{"formula": "ordered KTa0.25Nb0.75N2", "sg": "P-4, no. 81", "xc": "LAK", "electron band mass [m0]": 1.01}
{"formula": "Sc3CoAg2", "sg": "P4/mmm", "xc": "vdW-DF-C09", "magnetic moment [μ_B/atom]": 0.07}
{"formula": "Mg2SiSe4", "sg": "Fd-3m, no. 227", "xc": "DFT-PBEsol", "formation energy per atom [eV/atom]": -0.78}
{"formula": "intermetallic FeCoNi3", "sg": "Cmcm, no. 63", "xc": "DFT-PBEsol", "a [Å]": 3.519, "unit-cell edge length b [Å]": 17.29, "unit-cell edge length c [Å]": 3.468, "density ρ [g/cc]": 9.156, "average nearest-neighbor distance [Å]": 2.442}
{"formula": "SbPOCl8", "sg": "Pnma, no. 62", "case": "at 1 gigapascals", "xc": "HSE06+D3(BJ)", "calculated band gap E_g [eV]": 3.37}
{"formula": "1T-vanadium diselenide", "sg": "P-3m1, no. 164", "case": "at 1 gigapascals", "xc": "rVV10", "dilatation ΔV/V [%]": -2.461}
{"formula": "PbHg2SiAs4", "sg": "I-42m, no. 121", "xc": "optB88-vdW", "remark": "doubtful: it includes the strain energy of another functional's geometry", "formation energy per atom [eV/atom]": 0.15}
{"formula": "MnAu5Sb", "sg": "P4/mmm", "xc": "MACE-MPA-0 (machine-learned potential)", "cell volume per atom [Å³ per atom]": 20.2}